m-HfO2, complex formed by copper at an interstitial site and a lanthanum-on-hafnium substitution, charge +1, spin 1/2, about C1 symmetry, nucleus: O with 1 Cu at 1.91 Å, 2 Hf at 2.06 to 2.17 Å and 1 La at 2.34 Å, 1.91 Å from the atom with the most spin / r2SCAN on HSE06 geometries / ¹⁷O quadrupolar coupling constant C_Q -4.25 MHz / net unpaired spin inside the atomic Voronoi polyhedron 0.101 electrons
monoclinic ZrO2 [P21/c], vanadium (V, which isn't a vacancy) on Zr's site, charge 0, spin 1/2, about C1 symmetry, nucleus: O with 3 Zr at 2.14 to 2.34 Å and 1 V at 2.23 Å, 2.23 Å from the atom with the most spin / r2SCAN on HSE06 geometries / ¹⁷O quadrupolar coupling constant C_Q -1.52 MHz / net unpaired spin inside the atomic Voronoi polyhedron 0.005 electrons
HfZrO4 [Pc], complex formed by a titanium-on-hafnium substitution and a scandium-on-hafnium substitution, polar orthorhombic phase, Hf and Zr in alternate (001) planes, charge 0, spin 1/2, about C1 symmetry, nucleus: O with 1 Ti at 1.86 Å, 1 Zr at 2.26 Å and 1 Hf at 2.41 Å, 2.4 Å from the atom with the most spin / DD-PBE0 on HSE06 geometries (remark: a lower, rearranged state exists; the sign means little, as η is near 1) / ¹⁷O quadrupolar coupling constant C_Q 2.62 MHz
HfSiO4 [I4_1/amd], complex formed by a titanium-on-hafnium substitution and a phosphorus-on-silicon substitution, charge -2, spin 1/2, about C1 symmetry, nucleus: O with 1 Si at 1.62 Å, 1 Ti at 2.11 Å and 1 Hf at 2.21 Å, 2.11 Å from the atom with the most spin / PBEsol on HSE06 geometries (remark: the sign means little, as η is near 1) / ¹⁷O quadrupolar coupling constant C_Q 2.50 MHz
corundum (Al2O3), complex formed by hydrogen at an interstitial site and a zirconium-on-aluminum substitution, charge -1, spin 1/2, about C1 symmetry, nucleus: O with 3 Al at 1.81 to 1.90 Å and 1 Zr at 2.11 Å, 2.11 Å from the atom with the most spin / r2SCAN on HSE06 geometries / ¹⁷O quadrupolar coupling constant C_Q 2.50 MHz / net unpaired spin inside the atomic Voronoi polyhedron 0.059 electrons